| Compound | Symmetry | Case | Theory | Remark | Result |
|---|---|---|---|---|---|
| monoclinic As₂Te₃ | - | Si interstitial, with the pure elements as reservoirs | hybrid DFT (HSE06) | a lower state may be missing; the guest may have taken a host atom's site; not checked against measurements | energy of defect formation with the Fermi level at the gap centre 0.53 eV; formation energy at the VBM for charge state +2 -0.21 eV |
| clean monoclinic HfO₂(1̄11) slab | - | Ta atom (in C8H24N4Ta; bonded to 4 N, and to 2 O of the surface) of the adsorbed product of the step Ta(NMe2)5 → Ta(NMe2)4* + NMe2*, coverage 0.76 per nm² | PBEsol ΔSCF on r2SCAN+rVV10 geometries | its lab check passed, but had no case like this; its calibration, in a metal, may not carry over; the product may have lower forms; less sure, as electrons probably drifted into a level that the hole pulls down; less sure for a transition metal in a compound | BE(Ta 4f7/2) relative to E_vac of the surface prior to adsorption (single-line experimental calibration) 30.29 eV |
| product complex of the vapor-phase ligand redistribution WHBr₄ + AlH₃ → WH₂Br₃ + AlH₂Br | - | doublet | ωB97X-V | - | W-Br internuclear distance for the bond broken in going from reactants to products 4.51 Å; Mayer bond order (MBO) of the W–Br bond cleaved during the reaction 0.02; Al-H internuclear distance for the bond broken in going from reactants to products 3.12 Å; Mayer bond order (MBO) of the Al–H bond cleaved during the reaction 0.00; W-H bond distance (bond that forms during the reaction) 1.67 Å; Mayer bond order of the W–H bond formed in the reaction 0.94 |
| reaction Ru(Me-amd)(CO)* → Ru(CO)* + Me-amd* on Al/Ru-terminated RuAl(110) | - | Me-amd: N,N'-dimethylacetamidinate | harmonic transition-state theory on rev-vdW-DF2 | this method missed its lab check on barriers | log10(k1/s⁻¹), forward step, T = 200 °C 5.7; log10(k1/s⁻¹), forward step, T = 300 °C 7.0; log10(k1/s⁻¹), forward step, T = 400 °C 7.9; log10 of the reverse rate constant in s⁻¹ at 300 °C, per site at unit coverages 10.8 |
| monoclinic ZrO₂(010) sandwiched between TiN(001) electrodes with an excess of 5.5 O atoms/nm² | - | added Cl atom (bonded to 5 Ti at 2.45 to 2.50 Å; in the electrode's outer plane) at Cl on N's site (in the electrode's outer plane) in a stack | PBEsol ΔSCF on r2SCAN geometries | atoms' shifts narrowly missed their lab check; one small model of the interface; the oxide's binding energies are probably too high | Cl 2p3/2 XPS peak position in binding energy (EF = 0, calibrated to one measured peak) 200.21 eV |
| amorphous phase of Nb₂O₅ | - | reaction Nb-O + NH3 → Nb-NH2 + H-O of one molecule with one Nb-O bond, at one 3.39 Å bond picked for a low transition state, with the attacked Nb bonded to 5 O, and the leaving O to 2 Nb at angles of 113° and 134° to the bond | rev-vdW-DF2 on r2SCAN+rVV10 geometries | barely checked against measurements; a learned potential made the glass; other bonds change too; probably about 0.2 eV too low, to judge by coupled cluster on molecules; the search is unsure in glasses with a metal; includes the molecule's move from another atom, where it may react more easily; the attacked bond doesn't fully break | barrier height from the molecule's lowest-energy configuration adjacent to the bond 0.93 eV |
| hydroxylated α-cristobalite SiO₂(101) (single silanols, 4.9 OH/nm²) | - | band of the B-O stretch of OH bonded to B (mixed with the B-O stretch of O bonded to B and Si; one mode per cell) at the reacting site after the step B-O-H* + Hf(NMe2)4 → B-O-Hf(NMe2)3* + HNMe2 (earlier: BCl3 binds at O-H and loses Cl as HCl, then H2O replaces the grafted group's Cl with OH, releasing HCl (twice)), 1.6 nm² cell | r2SCAN+rVV10 | not checked against measurements; the product may have lower forms | out-of-plane IR intensity per cell 80 km/mol |
| cubic NiAl intermetallic | #221 | vanadium atoms randomly occupying aluminum lattice sites, 11.8 per 100 lattice sites, or 24% of the Al sites, begun with parallel moments, atoms at rest, averaged over directions, two spin channels in parallel | LDA + Kubo-Greenwood on PBEsol geometries | spin mixing could raise it | residual electrical resistivity 119 uOhm cm; residual resistivity per unit defect concentration 10 μΩ cm per % of sites |